Calculated properties

crystal & symmetry & case & theory & remark & result \\
\hline
ruthenium self-diffusion along the symmetric [12̄10] tilt grain boundary on the (101̄2) plane in hcp Ru & - & - & RPBE & the same calculation in r2SCAN missed its lab check; may depend on the cell's width & migration energy of the Ru self-interstitial atom (SIA) in the [101̄1̄] direction 1.22 eV \\
CoSi2 & Fm-3m & Li migration by the vacancy mechanism, on Si's site, paired with a vacancy of Si, rich limits set by the pure elements or spontaneous vacancies, ignoring other compounds & RPBE on r²SCAN geometries & the same calculation in r2SCAN missed its lab check; an upper bound; a lower path may be missing; diffusion in real samples may be far faster & Q with thermal equilibrium vacancies (Co-rich limit) 2.72 eV; Q with thermal equilibrium vacancies (Si-rich limit) 3.34 eV \\
MoH2Cp2 adsorbed on Mo(110) precovered with 1.7 (Cp) per nm² & - & 1.75 nm² cell & RPBE//rev-vdW-DF2 & the same calculation in rev-vdW-DF2 missed its lab check on clean surfaces & adsorption energy E_ads (negative = bound) -1.31 eV \\
InMe3 adsorbed on bare Co(0001) & - & coverage 1.19 per nm², reacted: split into InCH3 (on Co) and 2 × CH3 (on Co), 2 In-C bonds opened & rev-vdW-DF2 & - & shortest bond length between an In atom of the adsorbate and an Co atom of the surface 2.52 Å \\
gas-phase dissociative electron attachment e⁻ + Pt(MeCp)Me2 → Pt(MeCp)Me⁻ (rearranged) + CH3 & - & - & r²SCAN-D4//ωB97X-D3(BJ) & not checked against measurements & thermochemical threshold at 0 K 0.94 eV \\
reaction MoH2Cp2* + H* → MoH2(Cp)* + CpH* on Si-terminated tetragonal MoSi2(112) & - & - & optB88-vdW//rev-vdW-DF2 & this method puts whole depositions too far uphill & reaction energy with each species adsorbed separately -1.49 eV \\
bare NiSi(010), in the setting Pnma, whose b is the shortest axis & - & C atom (bonded to H and 2 C, and to Ni of the surface) of intact adsorbed thiophene, coverage 0.89 per nm² & r²SCAN ΔSCF on r²SCAN+rVV10 geometries & its lab check passed, but had no case like this; the thin slab distorts; the surface is metastable, as it has a lower form & C 1s BE (vs. E_F, one-point calibration to experiment) 284.61 eV \\
silicon & Fd3̄m, no. 227 & (111) cleavage through a layer of substitutional Sn on Si sites, 1.95 Sn per nm² or 1 per 4 primitive cells of the plane, neutral cell, cut between atomic planes 2.36 Å apart & r²SCAN & - & normal traction T_n at rigid opening δ = 0.25 Å 16.3 GPa; normal traction T_n at rigid opening δ = 0.45 Å 20.6 GPa; normal traction T_n at rigid opening δ = 0.61 Å 21.3 GPa; normal traction T_n at rigid opening δ = 0.65 Å 21.2 GPa; normal traction T_n at rigid opening δ = 0.9 Å 19.7 GPa; normal traction T_n at rigid opening δ = 1.4 Å 13.3 GPa \\
W(110) at zero adsorbate coverage & - & etch step SF6(g) → 3 F (each on 1 W) + SF3 (near the surface, with no covalent bond to it), where the SF3 is held as a cation (SF6 breaking its S-F bond), 1.13 nm² cell & RPBE//r²SCAN+rVV10 & not checked against measurements & pre-reaction adsorption energy, negative for a bound state 0.17 eV; reaction energy from the separated reactants to the product -3.65 eV \\
alpha-Al2O3 & R-3c & Cd on Al's site, net spin 1 μB at charge 0 and 0 μB at charge -1 & r²SCAN & from an extrapolated curve; such barriers missed their lab check, and real ones can be far lower & classical barrier for hole capture at charge state -1 (configuration-coordinate diagram) 0.03 eV \\
single Cu adatom on bare α-quartz SiO2(0001), closed by siloxane bridges & - & - & transition-state theory on PBEsol & the same calculation in r2SCAN+rVV10 missed its lab check on barriers; the search for paths was incomplete; the prefactor is assumed, and may be tenfold off; only a scale, as the barrier is under 3 kT & surface-diffusion hop rate per path, second-lowest-barrier direction, 25 °C 5.8e+11 s⁻¹; surface-diffusion hop rate per path, second-lowest-barrier direction, 100 °C 1.2e+12 s⁻¹; surface-diffusion hop rate per path, second-lowest-barrier direction, 250 °C 2.8e+12 s⁻¹; surface-diffusion hop rate per path, second-lowest-barrier direction, 400 °C 4.9e+12 s⁻¹ \\
breaking of the Si-O bond of SiH₃-OH with H₃PO₄ as the aqueous etchant & - & 3 further explicit waters, etchant at 1 mol/L, associative path & r²SCAN-D4/SMD//B3LYP-D4 & this method missed its lab check; no saddle was found, so a constrained structure stands in for it & ΔG of TS2 vs. separated reactants (Si–O cleavage, 25 °C) 31.9 kJ/mol \\